Simulation summary

* (013) MnPd$_{2}$ surface [Pnma, No. 62], outermost layer MnPd$_{2}$, subsurface MnPd$_{2}$: r2SCAN surface formation energy 1.57 J/m^2
* silver hexacyanocobaltate (Ag$_{3}$Co(CN)$_{6}$) [P$\bar{3}$1m, No. 162], (0001) face, outermost layer half a plane of Ag, subsurface 3 N, from the bulk band edges: r2SCAN electron affinity 3.29 eV
* Cu$_{2}$CdSiSe$_{2}$S$_{2}$ [C2, No. 5], N$_{\mathrm{Se}}$ center: r²SCAN with HSE06 band edges (remark: further charges may be stable) E$_{ZPL}$ (electron capture, initial charge 0) 1.41 eV, Franck-Condon shift d$_{FC}$ for capture of an electron by a center of charge 0 0.16 eV, mean phonon energy E$_{ph}$ for capture of an electron by the 0 charge state 42 meV, classical ΔE$_{b}$ for nonradiative electron capture at charge 0 2.50 eV, emission peak energy for radiative electron capture in charge state 0 1.25 eV, photoluminescence linewidth at 300 K for recombination of a conduction-band electron with the defect in charge state 0 0.23 eV
* beta-silicon nitride [P6$_{3}$/m, No. 176], Ge$_{\mathrm{Si}}$–O$_{\mathrm{N}}$: HSE06 (remark: the host may rearrange around Ge_Si–O_N(-3); some electrons of Ge_Si–O_N(-3) may be the host's own) M$_{tot}$ (q = -3) 0 μ_B
* InAlP (In fraction 0.108) [F$\bar{4}$3m, No. 216], random substitutional alloy: r²SCAN+rVV10 atomic volume 20.9 Å3/atom
* ceria (CeO$_{2}$), F$_{\mathrm{O}}$ center: r²SCAN with HSE06 band edges (remark: further charges may be stable) E$_{ZPL}$ (hole capture, initial charge 0) 3.06 eV, structural relaxation energy after a defect of charge 0 captures a hole 0.48 eV, average phonon energy for hole capture in charge state 0 63 meV, lower bound on the HR factor for hole capture at charge 0 7.6, classical hole capture barrier from the configuration coordinate diagram (initial charge 0) 3.46 eV, luminescence band maximum for radiative capture of a hole by the defect with charge 0 2.58 eV
* Ni$_{0.5}$Pd$_{0.5}$Ge [Pnma, No. 62], random substitutional alloy: r2SCAN atomic volume 14.8 Å3/atom
* Sr2PtHfO6 [P21/c], (010) surface, ending in 2 O over Sr2PtHfO2, from the bulk band edges: r2SCAN electron affinity 3.40 eV
* CuAl0.1Sc0.9O2 [R-3m], random alloy: HSE06 calculated electronic band gap 3.57 eV
* Ga2GeSe [I-42d], Se on Ge's site, in the growth that favours it most: r²SCAN with HSE06 band edges (remark: further charges may be stable) E$_{f}$(q = +2, E$_{F}$ = E$_{VBM}$) -0.33 eV, E$_{f}$(q = +1, E$_{F}$ = E$_{VBM}$) 0.85 eV, E$_{f}$(q = 0, E$_{F}$ = E$_{VBM}$) 2.05 eV
* (010) double perovskite Sr$_{2}$InNbO$_{6}$ surface [P2$_{1}$/c, No. 14], outermost layer O, subsurface O: r2SCAN occupied surface-state level above the bulk VBM 0.61 eV, energy of the lowest unoccupied surface state below the CBM 1.10 eV, average surface stress (f$_{xx}$ + f$_{yy}$)/2 (positive in tension) -0.2 N/m
* Zn$_{0.938}$Pt$_{0.062}$O [P6$_{3}$mc, No. 186], random substitutional alloy: r2SCAN (remark: The cell didn't keep the structure that is given, since its atoms moved up to 1.2 Å from their sites, so its values are those of a distorted form) mean Zn–O bond distance in the given structure 1.98 angstrom, mean Pt–O bond distance in the given structure 2.11 angstrom
* (10$\bar{1}$1) BaMn$_{2}$F$_{6}$ surface [P$\bar{3}$1m, No. 162], outermost layer F, subsurface F and Mn: r²SCAN+U occupied surface-state level above the bulk VBM 0.19 eV, average surface stress (f$_{xx}$ + f$_{yy}$)/2 (positive in tension) 0.6 N/m
* (103) BaAl$_{2}$Ge$_{2}$ surface [I4/mmm, No. 139], outermost layer Al, subsurface Ge: r2SCAN workfunction 3.62 eV
* SrSn$_{3}$I$_{8}$ [R$\bar{3}$m, No. 166]: HSE06 calculated electronic band gap of a single layer 2.90 eV
* GaAl3As4 [P-43m], Fe on Ga's site, in the growth that favours it most: r²SCAN with HSE06 band edges formation energy (E$_{F}$ = E$_{g}$/2) 1.03 eV